First-principles data

At the r²SCAN level, a-Ga₀.₇Sn₀.₃O₁.₆₅ (remark: a learned potential made the glass) shows a low-frequency dielectric constant of 12.6. At the r²SCAN level, a-Zr₀.₅₃Hf₀.₃₂Si₀.₁₅OxNy (N/(N+O) = 0.38) (remark: a learned potential made the glass) shows a low-frequency dielectric constant of 22.2. At the r²SCAN level, a-Ti₀.₃₂Nb₀.₂₆Ta₀.₁₁Te₀.₃₁O₂.₁₈₅ (remark: a learned potential made the glass) shows a low-frequency dielectric constant of 25.1. At the r²SCAN level, a-Si₀.₅₆Ba₀.₃₄B₀.₁O₁.₆₁ (remark: a learned potential made the glass) shows a low-frequency dielectric constant of 8.08. According to r²SCAN, a-Ta₀.₆₂Zr₀.₂₇Si₀.₀₆Ba₀.₀₅O₂.₂₆ (remark: a learned potential made the glass) has a low-frequency dielectric constant of 18.1. At the r²SCAN level, amorphous Al93Hf7 oxide (remark: a learned potential made the glass) shows a low-frequency dielectric constant of 9.62. At the r²SCAN level, a-Si₀.₆₅Sr₀.₂₁Al₀.₁₄OxNy (N/(N+O) = 0.4) (remark: a learned potential made the glass) shows a low-frequency dielectric constant of 7.94. At the r²SCAN level, a-Ge₀.₇₇Ga₀.₂₃O₁.₈₈₅ (remark: a learned potential made the glass) shows a low-frequency dielectric constant of 6.86. At the r²SCAN level, a-Sn₀.₄₇Zn₀.₃Zr₀.₂₃O₁.₇ (remark: a learned potential made the glass) shows a low-frequency dielectric constant of 15.8. At the r²SCAN level, amorphous Hf₁₉.₅Al₉.₄Sc₇.₂O₆₃.₉ (remark: a learned potential made the glass) shows a low-frequency dielectric constant of 16.0. According to r²SCAN, a-Y₀.₆₆Zr₀.₁₈Si₀.₀₉Hf₀.₀₇O₁.₆₇ (remark: a learned potential made the glass) has a low-frequency dielectric constant of 17.8. According to r²SCAN, a-Ge₃₄S₂₁Sb₉Te₃₆ (remark: a learned potential made the glass) has a low-frequency dielectric constant of 25.3. At the r²SCAN level, a-Ge₃₁Sb₂₂Se₄₇ (remark: a learned potential made the glass) shows a low-frequency dielectric constant of 26.0. At the r²SCAN level, a-In₀.₅₅Ga₀.₂₁Sn₀.₁₄W₀.₁O₁.₇₂ (remark: a learned potential made the glass) shows a low-frequency dielectric constant of 17.2. At the r²SCAN level, a-Al₀.₅₁Lu₀.₄₁Zr₀.₀₈OxNy (N/(N+O) = 0.38) (remark: a learned potential made the glass) shows a low-frequency dielectric constant of 13.7. At the r²SCAN level, amorphous Ta67Si25Sr8 oxide (remark: a learned potential made the glass) shows a low-frequency dielectric constant of 13.2. At the r²SCAN level, amorphous Hf52La25Si23 oxide (remark: a learned potential made the glass) shows a low-frequency dielectric constant of 16.3. According to r²SCAN, a-Si₀.₉₂Zr₀.₀₈OxNy (N/(N+O) = 0.1) (remark: a learned potential made the glass) has a low-frequency dielectric constant of 4.88. According to r²SCAN, amorphous Hf68La16Sr16 oxide (remark: a learned potential made the glass) has a low-frequency dielectric constant of 17.1. At the r²SCAN level, a-Nb₀.₆₈Ti₀.₃₂O₂.₃₄ (remark: a learned potential made the glass) shows a low-frequency dielectric constant of 26.1. At the r²SCAN level, amorphous B42Al28Ge22P8 oxide (remark: a learned potential made the glass) shows a low-frequency dielectric constant of 5.40. At the r²SCAN level, amorphous Ge14As11Sb5Se70 (remark: a learned potential made the glass) shows a low-frequency dielectric constant of 10.3. According to r²SCAN, amorphous Hf62Zr38 oxynitride with 8% N (remark: a learned potential made the glass) has a low-frequency dielectric constant of 21.7. At the r²SCAN level, a-Zn₀.₅₁In₀.₃₆Sn₀.₁₃O₁.₃₁ (remark: a learned potential made the glass) shows a low-frequency dielectric constant of 15.0.